Crystal; Symmetry; Case; Theory; Remark; Result
Al₂Ti; Cmmm; Ti vacancy (VTi), a < b setting; r2SCAN + defect scattering theory; not checked against measurements; "residual resistivity in the dilute limit (averaged over directions) 49.5 μΩ cm per at.%; residual resistivity in the dilute limit (along a) 33.0 μΩ cm per at.%; residual resistivity in the dilute limit (along b) 53.3 μΩ cm per at.%; residual resistivity in the dilute limit (along c) 62.2 μΩ cm per at.%"
MoSi2; I4/mmm; Cr on Si's site; r2SCAN + defect scattering theory; "not checked against measurements; only the initial slope, as a whole at.% may add far less"; "residual resistivity in the dilute limit (averaged over directions) 219 μΩ cm per at.%; residual resistivity in the dilute limit (along a) 241 μΩ cm per at.%; residual resistivity in the dilute limit (along c) 175 μΩ cm per at.%"
CoSi (cobalt monosilicide); P2₁3; In substitutional on Co (InCo); LAK + defect scattering theory; "not checked against measurements; only the initial slope, as a whole at.% may add far less; may not be converged with the cell's size"; residual resistivity in the dilute limit 1990 μΩ cm per at.%
Ru₂Si; Pnma; nitrogen displaced off-center from the silicon lattice site; PBEsol + defect scattering theory; not checked against measurements; residual resistivity in the dilute limit (averaged over directions) 32.6 μΩ cm per at.%
Pt₂Si (diplatinum silicide); I4/mmm; Si self-interstitial (Siᵢ); r2SCAN + defect scattering theory; not checked against measurements; "residual resistivity in the dilute limit (averaged over directions) 6.32 μΩ cm per at.%; residual resistivity in the dilute limit (along a) 7.84 μΩ cm per at.%; residual resistivity in the dilute limit (along c) 3.28 μΩ cm per at.%"
Al₃Zr (zirconium trialuminide); I4/mmm; fluorine displaced off-center from the aluminum lattice site, Al site (4c) in the ZrAl3-type structure; LAK + defect scattering theory; not checked against measurements; residual resistivity in the dilute limit (averaged over directions) 38.7 μΩ cm per at.%
NbSi2; P6222; Si vacancy; r2SCAN + defect scattering theory; not checked against measurements; "residual resistivity in the dilute limit (averaged over directions) 54.1 μΩ cm per at.%; residual resistivity in the dilute limit (along a) 62.3 μΩ cm per at.%; residual resistivity in the dilute limit (along c) 37.5 μΩ cm per at.%"
W₅Si₃ (pentatungsten trisilicide); I4/mcm; Cl substitutional on Si (ClSi), Si-8h site; LAK + defect scattering theory; "not checked against measurements; spin-orbit coupling would change it"; residual resistivity in the dilute limit (averaged over directions) 38.9 μΩ cm per at.%
TiSi₂ (titanium disilicide); Cmcm; nitrogen displaced off-center from the silicon lattice site, Wyckoff 4c site of Si, shortest interatomic distance 2.51 Å (to Si); PBEsol + defect scattering theory; "not checked against measurements; another form has nearly the same energy"; residual resistivity in the dilute limit (averaged over directions) 96.4 μΩ cm per at.%
Mo₅Si₃ (pentamolybdenum trisilicide); I4/mcm; nitrogen displaced off-center from the silicon lattice site, Si site with multiplicity 4 and Wyckoff letter a; LAK + defect scattering theory; "not checked against measurements; another form has nearly the same energy"; residual resistivity in the dilute limit (averaged over directions) 37.9 μΩ cm per at.%
Ni₂Si (dinickel silicide); Pnma; Co substitutional on Ni (CoNi), 4c nickel site, first neighbor a silicon atom 2.32 Å away; LAK + defect scattering theory; not checked against measurements; residual resistivity in the dilute limit (averaged over directions) 5.68 μΩ cm per at.%
W (tungsten); Im3̄m; substitutional Ar atom (ArW); LAK + defect scattering theory; spin-orbit coupling would change it; residual resistivity in the dilute limit 16.6 μΩ cm per at.%